First-principles data

crystal	case	method	remark	result
F-43m 3C-SiC with P impurities filling 3.7% of the C sites (N_P = 1.8×10²¹ cm⁻³)	neutral dopants in a periodic supercell, undoped r2SCAN lattice parameters, without SOC	LAK on r2SCAN geometries	not checked against measurements	free electrons per dopant 1
Si3Ge (P-4m2) with As on 6.25% of the Ge sites (7.5×10²⁰ cm⁻³)	ordered alloy, periodic array of neutral dopants, at the undoped r2SCAN lattice, no spin-orbit coupling	LAK on r2SCAN geometries	not checked against measurements	free electrons per dopant 1
GaN (space group P6_3mc) doped with 9.2×10²⁰ cm⁻³ of Ge replacing 2.08% of the Ga atoms	neutral dopants in a periodic supercell, undoped r2SCAN lattice parameters, without SOC	HSE06 on r2SCAN geometries	not checked against measurements	free electrons per dopant 1; calculated host E_g without dopants 3.197 eV
zinc-blende SiC (3C, F-43m) containing 4.5×10²⁰ Bi atoms/cm³ in place of 0.926% of the Si atoms	neutral dopants in a periodic supercell, undoped r2SCAN lattice parameters, without SOC	TASK on r2SCAN geometries	not checked against measurements	free electrons per dopant 1
InGaZnO4 (R3m) with Nb on 25% of the Zn sites (3.1×10²¹ cm⁻³)	crystal with Ga and Zn in separate layers, periodic array of neutral dopants, at the undoped r2SCAN lattice, no spin-orbit coupling	LAK on r2SCAN geometries	not checked against measurements; one dopant per cell can't show mixed charge states	free electrons per dopant 1
2H-WS2 (P63/mmc) doped on the S site to Br/(Br + S) = 6.25% (2.3×10²¹ cm⁻³)	layered bulk, neutral dopants in a periodic supercell, undoped r2SCAN+rVV10 lattice parameters, without SOC	LAK on r2SCAN+rVV10 geometries	not checked against measurements; one dopant per cell can't show mixed charge states	free electrons per dopant 1
SnO2 (P42/mnm) with W on 3.12% of the Sn sites (8.6×10²⁰ cm⁻³)	periodic array of neutral dopants, at the undoped r2SCAN lattice, no spin-orbit coupling	TASK on r2SCAN geometries	not checked against measurements; one dopant per cell can't show mixed charge states; dopant states pin the Fermi level, so the carrier count is an estimate	free electrons per dopant 0.61
bulk SnO2 (P42/mnm) in which Cl substitutes for 2.08 mol% of the O (dopant density 1.1×10²¹ cm⁻³)	periodic impurities in the neutral charge state, lattice vectors from r2SCAN before doping, defect point group C_2v, SOC off	LAK on r2SCAN geometries	not checked against measurements; another form is close in energy, and other methods may prefer it	free electrons per dopant 1